DFT results

formula; case; theory; remark; result
dissociation of adsorbed CH3CHCH2 into adsorbed CH2CHCH2 and H on Rh(100); -; harmonic transition-state theory on optB88-vdW//rev-vdW-DF2; the same calculation in rev-vdW-DF2 missed its lab check on barriers; "log10 of the forward rate constant in s⁻¹ (200 °C) 10.4; log10 of the forward rate constant in s⁻¹ (300 °C) 10.7; log10 of the forward rate constant in s⁻¹ (400 °C) 11.0; log10 of the backward rate constant in s⁻¹ (300 °C, per site at unit coverages) 6.9; log10 of the reaction probability per collision from the gas (300 °C) 0.0"
the reaction Ru(cymene)(chd)* → Ru(cymene)* + chd* on Ru(10-15); chd: 1,3-cyclohexadiene, cymene: p-cymene; harmonic transition-state theory on optB88-vdW//rev-vdW-DF2; "the same calculation in rev-vdW-DF2 missed its lab check on barriers; an adsorbate's ring lies on the surface, and has nearly left its metal"; "log10 of the forward rate constant in s⁻¹ (200 °C) 9.1; log10 of the forward rate constant in s⁻¹ (300 °C) 9.9; log10 of the forward rate constant in s⁻¹ (400 °C) 10.5; log10 of the backward rate constant in s⁻¹ (300 °C, per site at unit coverages) 3.0"
the reaction SiH2I2* → SiHI2* + H* on Ru/Si-terminated CsCl-type RuSi(110) precovered with 12.3 O per nm²; 0.97 nm² cell; harmonic transition-state theory on rev-vdW-DF2; "this method missed its lab check on clean surfaces' barriers; the surface itself rearranges; the layer rearranges into a lower form than its reference; it may split as it lands; the layer has a lower arrangement that the search missed; counts from the reactant's rearranged layer; the search may have missed a lower arrangement of the layer; may include a further rebuilding of the surface"; "log10 of the forward rate constant in s⁻¹ (200 °C) 2.8; log10 of the forward rate constant in s⁻¹ (300 °C) 4.4; log10 of the forward rate constant in s⁻¹ (400 °C) 5.6"
reaction Rh(CO)2* → Rh(CO)* + CO* on the Al/Rh termination of RhAl(110) precovered by Al(CH3) at 5.9 per nm²; A = 1.01 nm²; harmonic transition-state theory on optB88-vdW//rev-vdW-DF2; "the same calculation in rev-vdW-DF2 missed its lab check on clean surfaces' barriers; the saddle has no imaginary mode on a rigid slab"; "log10 of the forward rate constant in s⁻¹ (200 °C) 6.7; log10 of the forward rate constant in s⁻¹ (300 °C) 7.8; log10 of the forward rate constant in s⁻¹ (400 °C) 8.6"
the reaction SiH3CH3* → SiH2CH3* + H* on Si-terminated tetragonal WSi2(112) precovered with 6.4 Br per nm²; 1.24 nm² cell; harmonic transition-state theory on optB88-vdW//rev-vdW-DF2; "the same calculation in rev-vdW-DF2 missed its lab check on clean surfaces' barriers; the surface itself rearranges; the layer has a lower arrangement that the search missed"; "log10 of the forward rate constant in s⁻¹ (200 °C) -0.9; log10 of the forward rate constant in s⁻¹ (300 °C) 0.9; log10 of the forward rate constant in s⁻¹ (400 °C) 2.2"
surface step MoBr4* + SiI3* → MoBr3* + SiBrI3* at Si-terminated MoSi2(10-11) in its hexagonal phase; -; harmonic transition-state theory on rev-vdW-DF2; "this method missed its lab check on barriers; the surface itself rearranges; an adsorbate has partly split; close to its periodic image, so may depend on the cell's size; the path's real top is probably higher; only an estimate, as no saddle converged; further bonds break past the saddle"; "log10 of the forward rate constant in s⁻¹ (200 °C, per site at unit coverages) 0.9; log10 of the forward rate constant in s⁻¹ (300 °C, per site at unit coverages) 2.9; log10 of the forward rate constant in s⁻¹ (400 °C, per site at unit coverages) 4.4"
reaction Pt(CH3)3(Cp)* → Pt(CH3)2(Cp)* + CH3* on Si-terminated PtSi(011) (axes b < a < c) precovered with 2.5 H per nm²; A = 1.58 nm²; harmonic transition-state theory on rev-vdW-DF2; "this method missed its lab check on clean surfaces' barriers; only an estimate, as no saddle converged; may be too fast, as any rise to the separated fragments isn't counted"; "log10 of the forward rate constant in s⁻¹ (200 °C) 8.0; log10 of the forward rate constant in s⁻¹ (300 °C) 8.9; log10 of the forward rate constant in s⁻¹ (400 °C) 9.5"
the reaction Si2H6* → SiH3SiH2* + H* on Co/Si-terminated CoSi(100) precovered with 4.3 PF3 per nm²; 1.17 nm² cell; harmonic transition-state theory on RPBE//rev-vdW-DF2; -; "log10 of the forward rate constant in s⁻¹ (200 °C) 9.9; log10 of the forward rate constant in s⁻¹ (300 °C) 10.4; log10 of the forward rate constant in s⁻¹ (400 °C) 10.7; log10 of the backward rate constant in s⁻¹ (300 °C, per site at unit coverages) 13.1; log10 of the reaction probability per collision from the gas (300 °C, if the layer doesn't block it) -7.1"